Calculated properties

calcium palladium germanide (Ca2Pd2Ge) [Cmce, orthorhombic] was studied in r²SCAN+rVV10, where its G-modulus equals 32 GPa and its Young's modulus E equals 84 GPa.
Pt2Cu [Pnma] was studied in r²SCAN+rVV10, where its G-modulus equals 82 GPa and its Young's modulus E equals 222 GPa.
Within DFT (r2SCAN), KNaTa2O6 [Fm-3m] is found to have a G-modulus of 129 GPa and a Young's modulus E of 322 GPa.
TiSb(PO4)3 [R-3, rhombohedral] was studied in r²SCAN+U+rVV10, where its G-modulus equals 47 GPa and its Young's modulus E equals 114 GPa.
Within DFT (r2SCAN), ordered NiGe0.125Si0.875 [P-1, triclinic] is found to have a G-modulus of 89 GPa and a Young's modulus E of 228 GPa.
Hf2N2Po [C2/c, monoclinic] was studied in DFT (r2SCAN), where its G-modulus equals 38 GPa and its Young's modulus E equals 99 GPa.
alpha-VTeO4 [P21/c] was studied in r²SCAN+D4, where its G-modulus equals 33 GPa and its Young's modulus E equals 79 GPa.
Within DFT (r2SCAN), ilmenite NaSbO3 [R-3, rhombohedral] (ISPIN = 1) is found to have a G-modulus of 42.9 GPa and a Young's modulus E of 110 GPa.
Within DFT (r2SCAN), CsOs8Si6As2 [P4/mmm, tetragonal] is found to have a G-modulus of 69 GPa and a Young's modulus E of 171 GPa.
Within DFT (r2SCAN), zirconium nickel silicide (Zr3Ni6Si2) [Im-3m, cubic] is found to have a G-modulus of 92 GPa and a Young's modulus E of 235 GPa.
zirconium chloride (ZrCl4) [P21212, orthorhombic] was studied in r²SCAN+rVV10, where its G-modulus equals 14 GPa and its Young's modulus E equals 35 GPa.
intermetallic CaAl4 [I4/mmm, tetragonal] was studied in DFT (r2SCAN), where its G-modulus equals 27 GPa and its Young's modulus E equals 70 GPa.